Simulation summary

r2SCAN+rVV10 predicts that a surface Al atom (bonded to 2 F and 2 O, and to N of the adsorbate; 0.8 Å below the adsorbate-free surface's top heavy atom) beside intact adsorbed SiMe2(NMe2)2 on amorphous Al2O3 with 7.2 F per nm² (coverage 0.90 per nm²) (remark: one small patch, and a learned potential made the glass; the surface is metastable, as it has a lower form) has a shortest Al–F bond length of 1.69 Å, a longest Al–F bond of 1.77 Å, a shortest Al–O bond length of 1.80 Å, a longest Al–O bond of 1.92 Å and a substrate–adsorbate bond distance d(Al–N) of 2.22 Å.